{"formula": "AuLuTe₂", "sg": "C2/m", "xc": "r²SCAN+rVV10", "cell volume per atom [Å3/atom]": 34.8}
{"formula": "TbNbO4", "sg": "Cmcm", "xc": "r2SCAN", "formation energy from the elements [eV per atom]": -3.29}
{"formula": "Be₂SrP₂", "sg": "P3̄m1", "xc": "r2SCAN", "calculated density [g/cm³]": 3.20, "E_coh per atom [eV per atom]": 4.03}
{"formula": "Pt₂CsO₆", "sg": "Fd3̄m", "xc": "r2SCAN", "remark": "the magnetic order is undecided", "net magnetization [μB/atom]": 0.33}
{"formula": "Rh₄BaP₄", "sg": "Cmmm", "xc": "r²SCAN+rVV10", "formation energy from the elements [eV per atom]": -0.90}
{"formula": "NbAl₂RbO₆", "sg": "P3̄1m", "xc": "HSE06", "calculated band gap [eV]": 4.69}
{"formula": "AgMnCl3", "sg": "R3c", "xc": "r2SCAN", "maximum altermagnetic splitting ΔE_max [eV]": 0.10, "energy by which the lowest altermagnetic ordering is favored over its best non-AM competitor [meV per magnetic atom]": 13.7}
{"formula": "C₂₀Sb₃O₂F₅", "sg": "P1", "xc": "r²SCAN+rVV10", "formation energy from the elements [eV per atom]": -0.69}